Calculated properties

Within revTPSS, cubic RhCu (Pm-3m, no. 221) is found to have an electronic density of states near the Fermi level (within about 0.2 eV) of 1.113 states/eV per atom, a Fermi-surface average of v_F of 3.540 10⁵ m/s, a spin polarisation near the Fermi level of -36.88 % and a max. atomic spin moment m_s of 0.844 μ_B.
tetragonal Ge9Si (I-4, no. 82) was studied in PET-OMAD-S (machine-learned potential), where its wavenumber of the lowest-lying optical phonon at the Brillouin zone centre (negative if imaginary) equals 91.10 cm^-1.
Within r²SCAN, monoclinic HfTaTi2O8 (C2/m, no. 12) (ε_biax = +1.5% in the (001) plane) is found to have an electronic density of states near the Fermi level (within about 0.4 eV) of 0.233 states/eV per atom, a spin polarisation near the Fermi level of 84.42 %, a max. atomic spin moment m_s of 0.434 μ_B, a total energy per atom referenced to zero strain of 5.125 meV atom⁻¹ and an average in-plane normal stress (+ tensile, − compressive) of 4.957 GPa.
borazine (BNH2) (under an applied pressure of 0.5 GPa) was studied in r2SCAN+D3(BJ), where its lattice parameter a equals 5.201 Å, its c equals 15.51 Å, its mass density equals 1.275 g/cm³, its mean nearest-neighbor separation equals 1.100 Å, its shortest H nearest-neighbour distance equals 1.008 Å and its longest center-to-vertex distance in the H coordination polyhedron equals 1.194 Å. Measurements on BNH2 (tetragonal, P41212) at ambient pressure find a = 5.463, c = 16.315 Å (160 K) and a density of 1.115 g/cm³ (115 K, calculated from lattice parameters).